Compound, Symmetry, System, Method, Electron affinity (EA) [eV]
diamond cubic Si, Fd-3m, "(111) surface, 12.6 Å film, hydrogen-capped", DFT-PBEsol, 3.86
ZnMg2O3, P-3m1, "(11-20) slab, 4.5 Å film", DFT-HSE06, 3.16